According to DFT-r2SCAN, orthorhombic K$_2$ZnSiO$_4$ [#29] has an elastic stiffness constant C$_{44}$ of 48.5 GPa, an elastic stiffness constant C$_{55}$ of 43.7 GPa and an elastic stiffness constant C$_{66}$ of 19.1 GPa.

According to r2SCAN+rVV10, monoclinic Ba$_2$SiP$_2$ [#14] has an elastic stiffness constant C$_{44}$ of 22.6 GPa, an elastic stiffness constant C$_{55}$ of 24.9 GPa, an elastic stiffness constant C$_{66}$ of 31.1 GPa, an elastic stiffness constant C$_{15}$ of 9.0 GPa, an elastic stiffness constant C$_{25}$ of -8.1 GPa and an elastic stiffness constant C$_{35}$ of 8.9 GPa.

According to DFT-r2SCAN, Ca2IrZn2 [C2/m] has an elastic stiffness constant C$_{46}$ of 1.8 GPa.

At the r2SCAN+U level, triclinic Cu$_2$Fe$_5$(PO$_4$)$_6$ [#2] shows an elastic stiffness constant C$_{45}$ of 1.4 GPa, an elastic stiffness constant C$_{46}$ of -3.8 GPa and an elastic stiffness constant C$_{56}$ of 1.5 GPa.

According to DFT-r2SCAN, orthorhombic Dy$_2$Ni$_3$Si$_5$ [#72] has an elastic stiffness constant C$_{44}$ of 100 GPa, an elastic stiffness constant C$_{55}$ of 86.5 GPa and an elastic stiffness constant C$_{66}$ of 108 GPa.

At the DFT-r2SCAN level, hexagonal CaNi$_4$C [#191] shows an elastic stiffness constant C$_{11}$ of 214 GPa, an elastic stiffness constant C$_{12}$ of 117 GPa, an elastic stiffness constant C$_{13}$ of 90.5 GPa, an elastic stiffness constant C$_{33}$ of 319 GPa and an elastic stiffness constant C$_{44}$ of 60.6 GPa.

At the DFT-r2SCAN level, tetragonal Fe$_3$PtAl$_4$ [#123] shows an elastic stiffness constant C$_{11}$ of 287 GPa, an elastic stiffness constant C$_{12}$ of 26.8 GPa, an elastic stiffness constant C$_{13}$ of 96.7 GPa, an elastic stiffness constant C$_{33}$ of 226 GPa, an elastic stiffness constant C$_{44}$ of 115 GPa and an elastic stiffness constant C$_{66}$ of 48.0 GPa.

According to DFT-r2SCAN, Mn2Al13 [P-1] has an elastic stiffness constant C$_{44}$ of 22.5 GPa, an elastic stiffness constant C$_{55}$ of 62.8 GPa, an elastic stiffness constant C$_{66}$ of 36.8 GPa, an elastic stiffness constant C$_{14}$ of 4.9 GPa, an elastic stiffness constant C$_{15}$ of 4.3 GPa and an elastic stiffness constant C$_{16}$ of -1.2 GPa.